Simulation summary

[DFT (PBEsol)] α-cristobalite SiO2(101) slab bearing 4.9 single silanols (≡Si-OH) per square nanometer of surface, band of the bend of OH bonded to Si (mixed with the Si-O stretch of OH bonded to Si; one mode per cell) at the reacting site after the step O-H* + Hf(MeCp)2Me(OMe) → O-Hf(MeCp)2Me* + MeOH, 1.6 nm² cell (remark: not checked against measurements; the product may have lower forms; rough, from few k-points): infrared intensity per cell, sum of the two in-plane polarizations = 180 km/mol
[r2SCAN+rVV10] otherwise hydrogen-covered silicon (110) face, band of the Si-H stretch of SiH bonded to three Si (4 modes per cell) beside the reacting site before the step BCl3(g) → BCl2* + Cl* (at two bonded surface atoms (bare Si and bare Si)), 1.3 nm² cell (remark: not checked against measurements): surface-normal component of the infrared intensity per cell = 38 km/mol
[rev-vdW-DF2] hydroxylated α-Al2O3(0001), with 15.3 bridging OH per nm², band of the antisymmetric C-H stretch of CH2 bonded to two C (mixed with the antisymmetric C-H stretch of CH2 bonded to C and Si; antisymmetric C-H stretch of CH3 bonded to C; one mode per cell) at the reacting site after the step O-H* + Si(nPr)Cl3 → O-Si(nPr)Cl2* + HCl, 1.4 nm² cell (remark: not checked against measurements; the product may have lower forms): surface-normal component of the infrared intensity per cell = 11 km/mol
[r2SCAN+rVV10] pristine Ru(0001), band of the antisymmetric deformation of CH3 bonded to Al (2 modes per cell) at the reacting site after the step AlMe2(OiPr) → AlMe(OiPr)* + Me*, 1.0 nm² cell (remark: not checked against measurements; the product may have lower forms): surface-normal component of the infrared intensity per cell = 0.0 km/mol
[DFT (PBEsol)] amorphous InGaZnO4 with a surface OH density of 6.9 nm⁻², band of the Ga-O stretch of OH bonded to Ga (one mode per cell) at the reacting site before the step O-H* + Si2Cl6 → O-Si(SiCl3)Cl2* + HCl (SiCl3 = trichlorosilyl), 1.2 nm² cell (remark: not checked against measurements; one small patch, and a learned potential made the glass; rough, from few k-points): infrared intensity per cell, sum of the two in-plane polarizations = 71 km/mol
[rev-vdW-DF2] AlN(10-10), with one OH on each top Al and one H on each top N, band of the symmetric N-C stretch of CH3 bonded to N (mixed with the rock of CH3 bonded to N; 3 modes per cell) at the reacting site after the step O-H* + Hf(NMe2)4 → O-Hf(NMe2)3* + HNMe2, 0.9 nm² cell (remark: not checked against measurements; the product may have lower forms): surface-normal component of the infrared intensity per cell = 25 km/mol
[DFT (PBEsol)] amorphous Si3N4 with 4.3 NH2/nm² and 4.3 NH/nm², band of the rock of NH2 bonded to Si (mixed with the wag of NH2 bonded to Hf and Si; the higher in wavenumber of 2 such; one mode per cell) at the reacting site after the step N-H* + HfCl4 → N-HfCl3* + HCl, 1.2 nm² cell (remark: not checked against measurements; one small patch, and a learned potential made the glass; the product may have lower forms): surface-normal component of the infrared intensity per cell = 2.2 km/mol
[DFT (PBEsol)] pristine Mo(110), band of the skeletal bend at Ru bonded to six C and three Mo (one mode per cell) at the reacting site after the step Ru(dmbd)(CO)3 → Ru(dmbd)(CO)2* + CO* (dmbd = 2,3-dimethylbutadiene), 1.1 nm² cell (remark: not checked against measurements; the product may have lower forms): surface-normal component of the infrared intensity per cell = 0.1 km/mol
[rev-vdW-DF2] amorphous HfO2 with a surface OH density of 6.7 nm⁻², band of the bend of OH bonded to two Hf (the higher in wavenumber of 2 such; one mode per cell) at the reacting site after the step O-H* + SiMe3(NMe2) → O-SiMe3* + HNMe2, 1.2 nm² cell (remark: not checked against measurements; one small patch, and a learned potential made the glass; the product may have lower forms): surface-normal component of the infrared intensity per cell = 7.7 km/mol
[rev-vdW-DF2] GaN(10-10), with one NH2 on each top Ga and one H on each top N, band of the bend of NH bonded to three Ga (the higher in wavenumber of 2 such; one mode per cell) at the reacting site before the step N-H* + SiMe3(NMe2) → N-SiMe3* + HNMe2, 1.0 nm² cell (remark: not checked against measurements): surface-normal component of the infrared intensity per cell = 0.0 km/mol
[DFT (PBEsol)] bare Ir(111), band of the skeletal bend at N bonded to two C, Ir and Ti (mixed with the symmetric Ti-N stretch of N bonded to two C, Ir and Ti; rock of CH3 bonded to N; the higher in wavenumber of 2 such; one mode per cell) at the reacting site after the step Ti(NMe2)4 → Ti(NMe2)3* + NMe2*, 1.0 nm² cell (remark: not checked against measurements; the product may have lower forms): surface-normal component of the infrared intensity per cell = 4.1 km/mol
[DFT (PBEsol)] clean Si0.5Ge0.5(001)-2×1, band of the bend of SiH bonded to two Ge and Si (2 modes per cell) at the reacting site after the step Si2H6(g) → Si2H5* + H* (at the two atoms of one dimer (bare Si and bare Si)), 2.5 nm² cell (remark: not checked against measurements; the product may have lower forms; rough, from few k-points): infrared intensity per cell, sum of the two in-plane polarizations = 720 km/mol